First-principles data

Q: What does r2SCAN ΔSCF on HSE06 geometries give for an O atom (bonded to 2 Hf at 1.91 to 1.95 Å with an angle of 141°; 5.1 Å from the defect's centre; 1.0 Å into the monoclinic HfO2 from the interface) at interstitial H (charge -1; 4.2 Å into the monoclinic HfO2 from the interface) in a stack of monoclinic HfO2(001)/amorphous SiO2 stack (remark: atoms' shifts narrowly missed their lab check; one small model of the interface)?
A: The core-level O 1s binding-energy shift (relative to the mean line inside the monoclinic HfO2 without the defect) is -0.69 eV.